C-substituted InAlP2 (P-4m2, 12.5% of the In sublattice, dopant concentration 1.4×10²¹ cm⁻³), ordered alloy, periodic array of neutral dopants, at the undoped r2SCAN lattice, site symmetry m, no spin-orbit coupling; LAK on r2SCAN geometries (remark: not checked against measurements; another form is close in energy, and other methods may prefer it); energy of the conduction valley at 0.21 of the way from Γ to Z relative to the band edge (undoped host) 0.137 eV; change on doping in the energy of the conduction valley at 0.21 of the way from Γ to Z relative to the band edge -0.011 eV; energy of the conduction valley at R relative to the band edge (undoped host) 0.324 eV